Compound, Symmetry, Case, Method, Remark, VBM depth below vacuum [eV]
YLaO2Te(100) surface, "I4mm, no. 107", 4.0 Å film, PBEsol, -, 3.85
CuAlSe2, P42/m, "(101) surface, 8.3 Å film", HSE12, -, 6.78
Ga2AlSb3, P63mc, "(10-10) surface, 7.5 Å film", r2SCAN, -, 4.87
SnPbS2(010) surface, "Pmmn, no. 59", 5.8 Å film, r2SCAN, -, 4.42
MoKPO5Cl(100) surface, "P4/nmm, no. 129", 9.7 Å film, LDA, -, 4.91
Sn3S2Se4, "C2/m, no. 12", "two-dimensional (2D) nanosheet, 2 layers", HSE06@PBE, -, 6.55
KUF6, R-3, "(11-20) surface, 7.7 Å film", PBEsol, -, 6.02
Ca2RbCl5(100) surface, "Immm, no. 71", 8.4 Å film, PBEsol, -, 6.59
GaNa3I4(100) surface, "I4/mmm, no. 139", 6.4 Å film, WC, -, 4.99
Mo3W2Se10, -, two-dimensional (2D) nanosheet, r2SCAN+D3(BJ)-ATM, -, 5.47
FeSeS(010) surface, "P21/c, no. 14", 11.0 Å film, TASK, -, 4.67
Sb4S3Te3, P2/m, "sheet, 2 layers", LDA, -, 5.11
ZnHgBeTe3(010) surface, "Imm2, no. 44", 8.5 Å film, PBEsol, -, 4.94
silicon monotelluride, "Cmc21, no. 36", "two-dimensional (2D) nanosheet, 2 layers", r2SCAN+D3(BJ), -, 4.65
PdBaO3(11-20) surface, "P63mc, no. 186", 8.5 Å film, r2SCAN, -, 5.15
BiBaS2F(100) surface, "P4/nmm, no. 129", 8.4 Å film, vdW-DF3-opt1, -, 5.24
CdHg2S3, Imm2, "(100) surface, 8.3 Å film", PBEsol, -, 5.69
AlGaIn2Se6(001) surface, "C2/c, no. 15", 7.9 Å film, HISS, -, 6.61
HgMgS2(010) surface, "Cm, no. 8", 4.1 Å film, r2SCAN, -, 6.36
Cd4MgSe2Te3(11-20) surface, "R3m, no. 160", 8.9 Å film, r2SCAN, -, 5.81
ScBiO4, P2/c, "(001) surface, 8.0 Å film", HISS, -, 8.61
dicopper trioxide(010) surface, "Fdd2, no. 43", 11.9 Å film, HSE06, -, 7.87
VMg2I6, "C2/m, no. 12", "two-dimensional (2D) nanosheet, 2 layers", HSE12, -, 6.83
NaKGe2As2, -, "thin (11-20)-oriented layer, about 8 Å thick, with Li for the outermost Na", HSE12s, "doubtful: the cells may differ in a second way, such as a distortion that only some of them made, so their differences needn't come from the stated change", 3.29